Calculated properties

ωB97X-D3(BJ) gives the transition state of the gas-phase oxidative addition RhCl(PF3)2 + CH3OH → RhH(CH3O)Cl(PF3)2 (singlet path) an absolute frequency of the imaginary mode of 1040 cm⁻¹ and a Hirshfeld partial charge summed over the first reactant's atoms of 0.15 e.
ωB97X-D3(BJ) predicts that the gas-phase TS for WCl₅ + B(OH)(OSiH₃)₂ → W(OB(OSiH₃)₂)Cl₄ + HCl (doublet path; second reactant: a molecular model of boron's hydroxyl; surface modeled: silica) has an absolute frequency of the imaginary mode of 975 cm⁻¹, a Hirshfeld partial charge summed over the first reactant's atoms of 0.02 e and a net unpaired spin population on the atoms from the first reactant of 0.99.
ωB97X-D3(BJ) gives the transition state of the gas-phase reaction Si(CH3)2(N(CH3)2)2 + B(OH)(OSiH3)2 → Si(CH3)2(N(CH3)2)(OB(OSiH3)2) + HN(CH3)2 (singlet path; second reactant: a molecular model of boron's hydroxyl; surface modeled: silica) an absolute frequency of the imaginary mode of 128 cm⁻¹ and a Hirshfeld partial charge summed over the first reactant's atoms of 0.46 e.
ωB97X-D3(BJ) gives the activated complex in the gas-phase abstraction reaction of Ga(CH₃)₃ with atomic chlorine that yields Ga(CH₂)(CH₃)₂ and HCl (doublet path) an absolute frequency of the imaginary mode of 134 cm⁻¹, a r_Ga–Cl (extra reactant–reactant bond) of 2.76 Å, a Mayer bond order for the additional inter-reactant Ga-Cl bond of 0.27, a Hirshfeld partial charge summed over the first reactant's atoms of 0.14 e and a net unpaired spin population on the atoms from the first reactant of 0.79.
ωB97X-D3(BJ) predicts that the transition state of the gas-phase reaction Ru(C6H6) + C6H5OH → RuH(OC6H5)(C6H6) (triplet path; second reactant: a molecular model of a phenolic hydroxyl; surface modeled: an oxidised carbon mask, or a resist) (remark: another of the model's groups binds in the highest saddle, which may lie too low) has an absolute frequency of the imaginary mode of 1011 cm⁻¹, a r_Ru–C (extra reactant–reactant bond) of 2.30 Å, a Hirshfeld partial charge summed over the first reactant's atoms of 0.25 e and a net unpaired spin population on the atoms from the first reactant of 1.32.
ωB97X-D3(BJ) predicts that the transition state of the gas-phase ligand exchange SiH3N(CH3)2 + AlI3 → SiH2IN(CH3)2 + AlHI2 (singlet path) has an absolute frequency of the imaginary mode of 143 cm⁻¹, a r_Si–Al (extra reactant–reactant bond) of 2.98 Å, a Mayer bond order for the additional inter-reactant Si-Al bond of 0.19 and a Hirshfeld partial charge summed over the first reactant's atoms of 0.11 e.
ωB97X-D3(BJ) predicts that the transition state of the gas-phase protolysis Ni(CH2CHCH2)Cp + N2H4 → Ni(NH2NH)Cp + CH3CHCH2 (singlet path) has an absolute frequency of the imaginary mode of 1447 cm⁻¹ and a Hirshfeld partial charge summed over the first reactant's atoms of -0.03 e.
ωB97X-D3(BJ) gives the transition state of the gas-phase reaction Si(CH3)3(NHSi(CH3)3) + Si(NH2)(OSiH3)3 → Si(CH3)3(NHSi(OSiH3)3) + Si(CH3)3(NH2) (singlet path; second reactant: a molecular model of an amino group on oxide; surface modeled: silicon oxynitride) an absolute frequency of the imaginary mode of 164 cm⁻¹ and a Hirshfeld partial charge summed over the first reactant's atoms of 0.32 e.